DFT results

HSE06 gives a titanium-on-hafnium substitution neighboring a vacant hafnium site in monoclinic hafnium dioxide (remark: the host may rearrange around Ti_Hf–v_Hf(0); Ti_Hf–v_Hf can rearrange into a lower defect; the host may rearrange around v_Hf(0)) a pair binding energy for neutral defects (isolated defects minus complex) of 0.43 eV.